Calculated properties

compound; space group; system; method; remark; surface energy per unit area [J m⁻²]
MgTm; Pm-3m; (110) surface, 5.4 Å film; PBEsol+SOC; -; 0.80
Sc₄Zr₅(1 0 0) surface; I4/mmm; 9.5 Å thick; r2SCAN; -; 1.64
Rh₅Zn₄Si(1 1 0) surface; P4/mmm; 8.3 Å thick; PBEsol; -; 1.94
Pt2ZnSi2; C2/m; (110) surface, 16.5 Å film; N12; doubtful: it includes the strain energy of another functional's geometry; 1.46
Hf₃Ir₂CuAl₃(10-10) surface; P-62m; 18.6 Å thick; PBEsol; -; 2.38
InAl₃AsSb₃(0 1 0) surface; Cm; 6.5 Å thick; LDA; doubtful: it includes the strain energy of another functional's geometry; 0.68
Ga2SnBi2; I4/mmm; (101) surface, 3.7 Å film; MACE-MPA-0 (machine-learned potential); -; 0.37
RbCeSe2; R-3m; (11-20) surface, 4.3 Å film; PBEsol; -; 0.49
Au4Ag3Al; P4/mmm; (110) surface, 6.3 Å film; r2SCAN; -; 1.00
Co₃Pd₂Ni₃(11-20) surface; R3m; 6.4 Å thick; r2SCAN+rVV10; doubtful: it includes the strain energy of another functional's geometry; 2.30
BaIn₄Sb₂(0 1 0) surface; C2/m; 12.7 Å thick; HSE06; doubtful: it includes the strain energy of another functional's geometry; 0.36
Cs₂CuAuCl₂Br₄(1 0 0) surface; I4/mmm; 11.2 Å thick; HSEsol; doubtful: it includes the strain energy of another functional's geometry; 0.12
HfZrAs2S2; Imm2; (100) surface, 3.6 Å film; MACE-MPA-0 (machine-learned potential); -; 0.92
CaLaCuGa(1 1 0) surface; F-43m; 12.8 Å thick; LDA; doubtful: it includes the strain energy of another functional's geometry; 0.91
Ag₂CuSnSe₄(1 0 0) surface; I-42m; 14.2 Å thick; SevenNet-l3i5 (machine-learned potential); -; 0.38
Ru3Pt2Ni; Cm; (010) surface, 8.1 Å film; SevenNet-l3i5 (machine-learned potential); -; 2.17
HfNb₂TiO₈(1 0 0) surface; Cmm2; 10.1 Å thick; MACE-MPA-0 (machine-learned potential); -; 0.62
Zr₂Sn(1 0 1) surface; I4/mmm; 13.8 Å thick; r2SCAN; -; 1.79
iron tetraboride(0 0 1) surface; Pnnm; 9.0 Å thick; PBEsol; -; 2.85
SrB₂C₂(1 0 0) surface; I4/mcm; 10.8 Å thick; HSE06; -; 1.96
ScCuSSe(1 1 0) surface; C2/m; 10.7 Å thick; r2SCAN; -; 0.68
Li₂RuSnO₆(1 0 0) surface; Pnn2; 7.4 Å thick; HSE06; doubtful: it includes the strain energy of another functional's geometry; 0.59
Mg3Ni2In2; R-3m; (10-11) surface, 11.5 Å film; PET-OMat-S (machine-learned potential); doubtful: the cells may differ in a second way, such as a distortion that only some of them made, so their differences needn't come from the stated change; 0.81
Ni₂SnAs(0 0 1) surface; Pmmn; 6.5 Å thick; mBEEF; doubtful: it includes the strain energy of another functional's geometry; 1.00
Ti2Pd2Sn; R-3m; (0001) surface, 4.7 Å film; PBEsol; -; 1.81
Pd4AuIn; C2/m; (100) surface, 4.2 Å film; vdW-DF-C09; doubtful: it includes the strain energy of another functional's geometry; 2.03
Ag₂AlBSe₄(1 0 0) surface; I-4; 8.6 Å thick; r2SCAN; doubtful: it includes the strain energy of another functional's geometry; 0.66
CrIr(1 1 0) surface; P4/mmm; 9.3 Å thick; PET-OMat-S (machine-learned potential); -; 2.92
LiLuNiGe; F-43m; (110) surface, 4.3 Å film; PET-OMat-S (machine-learned potential); -; 0.83
LaBiO₃(1 0 0) surface; Pnma; 12.9 Å thick; r2SCAN; -; 0.75
SrRhSn(1 0 0) surface; P4/nmm; 13.4 Å thick; MS-PBEl; doubtful: it includes the strain energy of another functional's geometry; 0.67
Ba4SiCl4; C2/m; (110) surface, 13.2 Å film; PET-MAD-S 1.6+D3(BJ) (machine-learned potential); -; 0.58